- cubic gold monosulfide [#225]: PBEsol+D3(BJ) formation energy 0.02 eV per atom
- C26H17F2NO4 [P-1]: rVV10 formation energy -0.29 eV per atom
- rhombohedral Mn2Ti3AlS8 [#166]: HISS net magnetic moment 0.50 μB per atom
- hexagonal Ta5AlC2 [#187]: rSCAN (remark: doubtful: it includes the strain energy of another functional's geometry) formation energy -0.53 eV per atom
- rhombohedral ZrSHCl [#160]: mTASK (remark: doubtful) mean electron effective mass 2.61 electron masses
- trigonal WMo2Se4Te2 [#156], uniaxial strain ∥ [11-20]: +1.2%: r²SCAN+rVV10 calculated band gap 0.57 eV
- tetragonal BaTi2SnO6 [#123]: r2SCAN (remark: doubtful) mean electron effective mass 0.67 electron masses
- Mn6FeInO2 [Fm-3m]: SCAN density of states within about 0.2 eV of the Fermi level 0.537 states/eV per atom, spin polarisation near the Fermi level -40.72 %, largest spin moment on one atom 3.698 μB
- trigonal TiSn3SSe7 [#156], at 2 GPa: PET-MAD-S 1.6+D3(BJ) (machine-learned potential) volume 23.5 Å³ per atom
- CdBeTiSe4 [I-4]: SCAN (remark: doubtful: it includes the strain energy of another functional's geometry) formation energy -0.86 eV per atom
- cubic IrSn2 [#225], (001) in-plane biaxial strain of +1.6%: HSE06 calculated band gap 0.00 eV [measured: unstrained IrSn2 (Fm-3m): band gap = 0 eV (a metal, no gap)]
- hexagonal Sc3BN4 [#187]: r2SCAN volume 12.5 Å³ per atom